Crystal	System	Method	Remark	Aluminum-27 A-tensor principal value closest to zero [MHz]	Intermediate-magnitude principal component of A(²⁷Al) [MHz]	Largest-magnitude principal component of A(²⁷Al) [MHz]
alpha-alumina	nitrogen on the oxygen site paired with nitrogen on the oxygen site, charge +1, spin 1/2, about C1 symmetry, nucleus: Al with 5 O at 1.84 to 1.98 Å and 1 N at 2.00 Å, 2.83 Å from the atom with the most spin	HSE	the isotropic part lacks core polarization	57.7	58.4	77.9
aluminum nitride (AlN)	oxygen on the nitrogen site paired with a vacancy on the aluminum sublattice, charge -1, spin 1/2, about C1 symmetry, nucleus: Al with 4 N at 1.86 to 1.89 Å, 1.86 Å from the atom with the most spin	HSE	the isotropic part lacks core polarization	-26.6	-30.4	-31.3